r2SCAN meta-GGA run on Fe6Sn2Si in P-62m, elements: metals finished: ΔE for the lowest-energy site swap of two unlike atoms = 0.59 eV
r2SCAN meta-GGA run on Mn5Fe in P4/mmm, elements: metals finished: ΔE for the lowest-energy site swap of two unlike atoms = 0.17 eV
r2SCAN meta-GGA run on Zr6CoBi2 in P-62m finished: ΔE for the lowest-energy site swap of two unlike atoms = 1.77 eV
r2SCAN meta-GGA run on Ag2CuAsO4 in P1 finished: ΔE for the lowest-energy site swap of two unlike atoms = 0.58 eV